{"compound": "4H-CSi", "system": "Mg–N defect pair (Mg(Si)–N(C)), 4H polytype, charge 0, spin 1/2, on the hexagonal site of C and the quasi-cubic site of Si, about C1 symmetry, nucleus: Mg with 3 C at 2.06 to 2.18 Å and 1 N at 2.07 Å, part of the defect, 2.18 Å from the atom with the most spin", "method": "PBEsol on HSE06 geometries", "²⁵Mg quadrupolar coupling constant CQ [MHz]": 9.18, "Voronoi atomic spin population ρ [electrons]": 0.044}
{"compound": "wurtzite AlN", "space_group": "P63mc", "system": "Mg on Al's site next to Mg on Al's site, charge -1, spin 1/2, about Cs symmetry, nucleus: Mg with 4 N at 1.99 to 2.14 Å, part of the defect, 2.14 Å from the atom with the most spin", "method": "HSE06", "²⁵Mg quadrupolar coupling constant CQ [MHz]": 16.7, "asymmetry parameter η": 0.20, "Voronoi atomic spin population ρ [electrons]": 0.021, "s contribution to the site's PAW-sphere spin magnetisation [electrons]": -0.002, "spin-up minus spin-down p occupation in the atom's PAW sphere [electrons]": 0.006, "d-orbital spin population in the atom's PAW sphere [electrons]": 0.005}
{"compound": "beta-N4Si3", "system": "Mg–P defect pair (Mg(Si)–P(Si)), charge +1, spin 1, about C1 symmetry, nucleus: Mg with 4 N at 1.91 to 1.98 Å, part of the defect, 1.98 Å from the atom with the most spin", "method": "PBEsol on HSE06 geometries", "²⁵Mg quadrupolar coupling constant CQ [MHz]": 3.66, "Voronoi atomic spin population ρ [electrons]": -0.001}
{"compound": "ordered Hf0.5Zr0.5O2", "space_group": "Pc", "system": "Mg–Ti defect pair (Mg(Hf)–Ti(Hf)), polar orthorhombic phase, Hf and Zr in alternate (001) planes, charge -1, spin 1/2, about C1 symmetry, nucleus: Mg with 6 O at 2.08 to 2.34 Å, part of the defect, 2.1 Å from the atom with the most spin", "method": "HSE06", "remark": "this charge is never the stable one", "²⁵Mg quadrupolar coupling constant CQ [MHz]": 4.59, "asymmetry parameter η": 0.23, "Voronoi atomic spin population ρ [electrons]": -0.005, "s contribution to the site's PAW-sphere spin magnetisation [electrons]": -0.001, "spin-up minus spin-down p occupation in the atom's PAW sphere [electrons]": -0.001}
{"compound": "θ-Al2O3", "space_group": "C2/m", "system": "Mg–vacancy defect pair (Mg(Al)–V(Al)), charge -1, spin 3/2, on the Al site with 4 O at a mean 1.77 Å and the Al site with 6 O at a mean 1.93 Å, about Cs symmetry, nucleus: Mg with 6 O at 1.99 to 2.15 Å, part of the defect, 3.56 Å from the atom with the most spin", "method": "PBEsol on HSE06 geometries", "remark": "the ground state is unsure", "²⁵Mg quadrupolar coupling constant CQ [MHz]": -4.25, "Voronoi atomic spin population ρ [electrons]": 0.000}
{"compound": "cubic MgO", "space_group": "Fm-3m", "system": "Pd substitutional on Mg (Pd(Mg)), charge +1, spin 1/2, about D4h symmetry, nucleus: Mg with 6 O at 2.07 to 2.15 Å, 3.01 Å from the atom with the most spin, mean of 8 alike", "method": "PBEsol on HSE06 geometries", "²⁵Mg quadrupolar coupling constant CQ [MHz]": 1.71, "Voronoi atomic spin population ρ [electrons]": -0.001}
{"compound": "cubic BN", "space_group": "F-43m", "system": "Mg–Mg defect pair (Mg(B)–Mg(B)), charge 0, spin 1, about C2v symmetry, nucleus: Mg with 4 N at 1.81 to 1.86 Å, part of the defect, 1.86 Å from the atom with the most spin, mean of 2 alike", "method": "r2SCAN on HSE06 geometries", "remark": "probably depends on the cell's size", "²⁵Mg quadrupolar coupling constant CQ [MHz]": 13.0, "Voronoi atomic spin population ρ [electrons]": 0.024}
{"compound": "beta-Ga2O3", "space_group": "C2/m", "system": "Mg–Mg defect pair (Mg(Ga)–Mg(Ga)), charge 0, spin 1, on the Ga site with 4 O at a mean 1.84 Å and the Ga site with 6 O at a mean 2.00 Å, about C1 symmetry, nucleus: Mg with 6 O at 2.01 to 2.13 Å, part of the defect, 2.08 Å from the atom with the most spin", "method": "PBEsol on HSE06 geometries", "²⁵Mg quadrupolar coupling constant CQ [MHz]": -3.36, "Voronoi atomic spin population ρ [electrons]": -0.004}
{"compound": "diamond (C)", "system": "Mg–S defect pair (Mg(C)–S(C)), charge -1, spin 1/2, about Cs symmetry, nucleus: Mg with 9 C at 1.80 to 2.34 Å and 1 S at 2.12 Å, part of the defect, 2.12 Å from the atom with the most spin", "method": "HSE06", "remark": "this charge is never the stable one; probably depends on the cell's size", "²⁵Mg quadrupolar coupling constant CQ [MHz]": 33.0, "asymmetry parameter η": 0.06, "Voronoi atomic spin population ρ [electrons]": 0.002, "spin-up minus spin-down p occupation in the atom's PAW sphere [electrons]": -0.001, "d-orbital spin population in the atom's PAW sphere [electrons]": 0.001}